## tetragonal CaZrIr₂ [P4/mmm], (110)-oriented surface, d_slab = 11.4 Å
HSE03 results
remark: doubtful: it includes the strain energy of another functional's geometry
surface energy: 1.72 J/m2

## monoclinic Bi₃GaO₆ [P2₁/c], F(O) center (site 2 of 3), 1 out of 24
r²SCAN results
remark: doubtful: it includes the strain energy of another functional's geometry
substitution energy: -0.66 eV

## tetragonal Au₂Cu₂Sn [I4mm]
r²SCAN results
density of states within about 0.4 eV of the Fermi level: 0.283 states/eV per atom

## monoclinic Sr₃Ir₂Ga₄ [C2/m]
HSE12s results
theoretical band gap: 0.00 eV

## hexagonal BaCu₂Si [P6₃/mmc], (101̄0)-oriented surface, d_slab = 7.2 Å
HSE06 results
theoretical band gap: 0.00 eV

## TiNb2Mn3 [P4/mmm], (110) surface, 8.5 Å film
AM05 results
remark: doubtful
density of states within about 0.2 eV of the Fermi level: 1.029 states/eV per atom

## monoclinic Sc₅CCl₈ [C2/m], I(Cl) center (site 2 of 4), 1 out of 16
HSE06 results
substitution energy: 1.48 eV

## tetragonal GdPt₂Si₂ [P4/nmm], (100)-oriented surface, d_slab = 8.3 Å
BEEF-vdW results
work function: 4.44 eV

## tetragonal CoPtO₄ [I4₁md], Al(Co) center, 1 out of 4
mBEEF results
remark: doubtful: it includes the strain energy of another functional's geometry
substitution energy: -4.87 eV

## rhombohedral K₂PbCr₂O₈ [R3̄m], Pbᵢ (q = 0) center, 26 atoms/cell
HSE06 results
theoretical gap between filled and empty levels: 0.161 eV
net spin moment of the cell: 2 μB
largest spin moment on one atom: 0.867 μB

## rhombohedral In₅N₃P₂ [R3m], (112̄0)-oriented surface, d_slab = 7.5 Å
LDA results
remark: doubtful: it includes the strain energy of another functional's geometry
surface energy: 0.79 J/m2

## Pd2InSb [P21/c], (001) surface, 15.4 Å film
PBEsol results
mean distance to the nearest neighbour: 2.647 Å
distance between the film's outermost nuclei: 14.43 Å
shortest distance between two atoms: 2.556 Å

## triclinic SeS₃ [P1]
r²SCAN+D3(BJ) results
mean electron mass: 0.39 m_e

## Ti3Sn [Pm-3m], Zn substituting for Sn, 25% Zn
TPSS results
density of states within about 0.4 eV of the Fermi level: 1.388 states/eV per atom

## orthorhombic Ti₄BN₂ [Cmcm], As(N) center, 1 out of 12
PBEsol results
substitution energy: 5.21 eV

## trigonal SbTeCl [P3m1]
HSE06+D3(BJ) results
theoretical band gap: 1.50 eV

## trigonal ordered InP₀.₅Sb₀.₅ [P3̄m1], (101̄0)-oriented surface, d_slab = 6.9 Å
HISS results
work function: 4.12 eV

## monoclinic In₇GaP₇As [Pm], V(In) (q = 0) center (site 5 of 7), 32-atom cell, chemical potentials of the pure elements
MS-PBEl results
remark: doubtful: it includes the strain energy of another functional's geometry
defect formation energy: 3.87 eV

## PtNiCu2 [I4/mmm], neutral Cu vacancy, 32-atom cell
HISS results
spin polarisation near the Fermi level: -7.21 %
largest spin moment on one atom: 0.980 μB

## trigonal Rb₃RhCl₆ [P3̄m1]
PBEsol results
volume: 33.7 Å³/atom

## CaMnOS [Cmc21], (100) surface, 9.4 Å film
HSE06 results
remark: not the ground state
largest spin moment on one atom: 4.177 μB

## orthorhombic In₇FeP₈ [Fmm2], closely spaced dopants
HSE06 results
shortest distance between the two Fe atoms: 4.038 Å

## tetragonal Sc₅Pd₄Zn [P4/mmm]
PET-MAD-S 1.6 (machine-learned potential) results
bulk modulus: 93 GPa

## trigonal CdAt₂ [P3̄m1], atomically thin sheet, 3-layer stack
LDA results
electron affinity: 4.55 eV

## trigonal Hf₃ZrBi₂P₂ [P3m1]
HSEsol results
density of states within about 0.2 eV of the Fermi level: 0.215 states/eV per atom

## trigonal TiVN [P3m1]
PET-OMat-S (machine-learned potential) results
remark: without LO-TO splitting
top optical phonon: 577 cm-1

## monoclinic HgTeSe₂ [C2/m], atomically thin sheet, 5-layer stack
HSE06+D3 results
mean distance to the nearest neighbour: 2.575 Å
height between the outermost atoms: 17.97 Å
mean spacing of the layers: 3.846 Å

## triclinic HgGa₂Se₃Te [P1]
HSE06 results
lattice constant a: 5.888 Å
lattice constant b: 5.972 Å
lattice constant c: 6.860 Å

## FeCuO3 [R-3], (0001) surface, 9.1 Å film
r²SCAN results
remark: not the ground state
net moment: 0.60 μB/atom

## rhombohedral Ag₄CuS₂ [R3̄m], (0001)-oriented surface, d_slab = 14.2 Å
LDA results
remark: doubtful: it includes the strain energy of another functional's geometry
surface energy: 0.34 J/m2

## CaRhPtGa2 [P4/nmm], (100) surface, 8.5 Å film
HSE06 results
remark: doubtful: it includes the strain energy of another functional's geometry
surface energy: 1.26 J/m2

## tetragonal AgHg₂InTe₄ [I4̄2m], I(Te) center, 1 out of 16
MACE-MPA-0+D3(BJ) (machine-learned potential) results
substitution energy: -0.28 eV